We ran binary-encounter-Bethe (BEB) theory on G0W0 levels//ωB97X-D3(BJ) on gaseous Sn(hmds)(OH) (name: (bis(trimethylsilyl)amido)(hydroxo)tin) (remark: not checked against measurements) and found that its electron-impact TICS at 10 eV is 0.358 Å², its electron-impact TICS at 12 eV is 1.72 Å², its electron-impact TICS at 15 eV is 5.70 Å², its electron-impact TICS at 20 eV is 14.2 Å², its electron-impact TICS at 30 eV is 25.5 Å² and its electron-impact TICS at 50 eV is 33.8 Å².